DFT results

Q: What does r²SCAN give for an ordered alloy with Al on 1 of 8 Ga sites in GaAs (F-43m) (neutral Ga7AlAs8 cell of symmetry F-43m, in shear on (111) along [11-2], other stresses relaxed)?
A: The elastic strain energy per atom at a shear strain of 1.4% is 0.6 meV per atom, the elastic strain energy per atom at a shear strain of 3.5% is 3.3 meV per atom, the elastic strain energy per atom at a shear strain of 7% is 12.7 meV per atom, the elastic strain energy per atom at a shear strain of 10.5% is 27.5 meV per atom, the elastic strain energy per atom at a shear strain of 14% is 46.9 meV per atom and the elastic strain energy per atom at a shear strain of 17.5% is 70.2 meV per atom.

Q: What does LAK on r2SCAN geometries give for an O atom (bonded to 1 In and 3 Zn; 3.07 Å from the defect) at an O vacancy holding one H (charge -1; as H on metal; the missing O was bonded to 1 In and 3 Zn; nearest metals Zn at 1.9 Å, Zn at 2.1 Å, Zn at 2.1 Å, In at 2.2 Å and Zn at 3.1 Å) in amorphous In-Zn-O with In:Zn = 1:3 (remark: such values missed their lab check; a learned potential made the glass; it may ionize in a larger cell; metals trap two of the electrons, and in HSE06 such forms are almost never as stable as charge +1)?
A: The ¹⁷O QCC (C_Q) is 3.86 MHz.

Q: What does r2SCAN+rVV10 on r2SCAN geometries give for an extra Rh atom in phosphosilicate glass with one P to eight Si (charge +2, Fermi level at mid-gap, mean over cells' lowest sites) (remark: not checked against measurements; the glass is a bond-switching model)?
A: The heat of solution relative to bulk Rh is 5.27 eV and the insertion energy relative to an isolated Rh atom is -0.52 eV.

Task: estimate the RPBE//rev-vdW-DF2 result for CH3CH2CH2 adsorbed on Si-terminated Mo5Si3(110) (remark: the same calculation in rev-vdW-DF2 missed its lab check).
Answer: ΔE_form (ref. CH₄(g) and H₂(g)) 2.33 eV

Q: What does harmonic transition-state theory on optB88-vdW//rev-vdW-DF2 give for the reaction Mo(N(CH3)2)2* + H* → Mo(N(CH3)2)* + HN(CH3)2* on Mo/Si-terminated tetragonal MoSi2(110) (remark: the same calculation in rev-vdW-DF2 missed its lab check on barriers; the saddle is only one stage's, and another may be higher; DFT didn't follow the whole path)?
A: The log10(kf/s⁻¹) at 200 °C, per site at unit coverages is -2.2, the log10(kf/s⁻¹) at 300 °C, per site at unit coverages is 0.5, the log10(kf/s⁻¹) at 400 °C, per site at unit coverages is 2.4 and the log10(k_rev/s⁻¹) at 300 °C, per site at unit coverages is 6.9.

Task: estimate the RPBE//rev-vdW-DF2 result for CH₃CH₂OH* decomposition to CH₂CH₂OH* + H* over Mo(110) in the presence of coadsorbed ethylcyclopentadienyl (EtCp) at 2.3 nm⁻² (periodic surface cell of 1.75 square nanometres) (remark: not checked against measurements).
Answer: ΔE of reaction with adsorbates at infinite separation 0.92 eV

Q: What does RPBE on rescaled r2SCAN geometries give for a freestanding 1.43 nm (001) film of Al₃Ru₂ (I4/mmm, no. 139) (10 atomic layers, Al termination top and bottom, bulk-truncated d12(Al–Ru) = 1.26 Å)?
A: The Fermi-level DOS per atom is 0.215 states/(eV atom).

Task: estimate the RPBE on rescaled PBEsol geometries result for a freestanding 0.68 nm (111) film of Pt (Fm-3m, no. 225) (3 atomic layers thick, top surface covered by an ordered hydrogen overlayer at 7.5 atoms nm⁻², T = 300 K, current ∥ [10-1]) (remark: not checked against measurements).
Answer: ballistic conductance per unit width at E − EF = -0.2 eV 12.7 G₀/nm, ballistic conductance per unit width at E − EF = -0.1 eV 12.8 G₀/nm, ballistic conductance per unit width at E − EF = +0.1 eV 12.4 G₀/nm and ballistic conductance per unit width at E − EF = +0.2 eV 10.8 G₀/nm

Q: What does r2SCAN+rVV10 give for As substitutional at the Ga site of freestanding single-layer GaS (remark: a lower bound, as the guest's own compounds aren't counted; not checked against measurements)?
A: The neutral defect formation energy under Ga-rich conditions, with μ_As referenced to solid As is 2.81 eV and the neutral defect formation energy under S-rich conditions, with μ_As referenced to solid As is 1.35 eV.

Task: estimate the DD-r2SCAN result for a substitutional magnesium impurity at the gallium site next to a gallium vacancy (MgGa–VGa) in wurtzite GaN (total magnetic moment 2 μB for q = 0 and 3 μB for q = -1, metastable configuration at q = 0) (remark: may be a broken-symmetry spin state; the spin is unsure; the carrier's state changes on the way, so the curve is extrapolated; the carrier changes its orbital on the way; from an extrapolated curve; such barriers missed their lab check, and real ones can be far lower).
Answer: classical electron-capture energy barrier from the crossing of the configuration-coordinate curves, initial charge 0 2.05 eV

Q: What does HSE06 give for Al on Si's site next to interstitial K in α-quartz SiO2 (P3221) (charge +1, spin 1/2, about C1 symmetry, nucleus: Si with 4 O at 1.59 to 1.67 Å, 1.67 Å from the atom with the most spin) (remark: HSE06, which gave the structure, may spread the hole too far)?
A: The net unpaired spin inside the atomic Voronoi polyhedron is -0.005 electrons, the l = 0 projected spin population in the atom's PAW sphere is -0.003 electrons and the atomic p spin population ρp (PAW sphere) is -0.006 electrons.

Q: What does r2SCAN+rVV10 give for a single indium adatom on the fluorine-terminated (111) surface of silicon (one fluorine atom per top-layer atom) (remark: this method missed its lab check on barriers; may depend on the cell and k-mesh; an idealized termination)?
A: The lowest hopping diffusion barrier is 0.115 eV.

Task: estimate the LC-ωPBE-D3(BJ)/SMD//B3LYP-D4 result for Si-O scission of Si(C(CH₃)₃)(OH)₂-OSiH₃ by HF + H₃O⁺, aqueous phase, low-k or silane-monolayer cluster model (3 additional explicit water molecules, 1 M preassociated etchant, alternative associative pathway, not the lowest path found) (remark: this method missed its lab check).
Answer: effective activation Gibbs energy at 25 °C (maximum rise above the lowest preceding minimum, reactants included) 80.3 kJ/mol

Task: estimate the LAK with a full core hole on r2SCAN geometries result for an O atom (of a hydroxyl; neighbours Zn at 1.97 Å (which has 4 O), Zn at 2.04 Å (4 O), Zn at 2.12 Å (5 O); H at 0.987 Å; 0.99 Å from the defect) at interstitial H (charge +1; as a hydroxyl; nearest metals Zn at 2.4 Å, Zn at 2.4 Å, Zn at 2.5 Å, Zn at 2.5 Å and Zn at 2.7 Å) in amorphous Ga-Zn-O with Ga:Zn = 1:5 (1 eV smearing, energy calibration from the experimental ZnO peak position) (remark: not checked against measurements; a learned potential made the glass).
Answer: X-ray absorption cross-section σ at O K-edge peak 1 of 2 1.39 Mb and absolute height of the 2nd of 2 peaks in the oxygen K-edge absorption spectrum 0.43 Mb

Q: What does rev-vdW-DF2//r2SCAN+rVV10 give for the reaction Zr(N2H4)* + 4 F* → Zr vacancy + ZrF4(N2H4)(g) at a top Zr atom (originally bonded to 6 F; already out on the surface, 6.4 Å from its lattice site) on fluorinated monoclinic ZrO2(-111), with 18.0 F per nm² (in a rebuilt form of the surface, 1.33 nm² cell) (remark: not checked against measurements; a state may be metastable; includes a rearrangement of the surface; the surface has many rebuilt forms, and lower ones may exist; the surface is metastable, as it has a lower form)?
A: The energy cost of releasing the etch product from the surface into the gas phase is 2.16 eV.

Task: estimate the HSE06 result for O-site N with added F close to the a-SiO₂/a-InGaZnO₄ interface (a-InGaZnO₄ side of interface 1, d = 3.0 Å) (remark: one site in one model; its depth differs with its charge; this method missed its lab check).
Answer: isotropic 14N hyperfine splitting constant of the atom bearing the most spin density, in the +3 charge state 15.7 MHz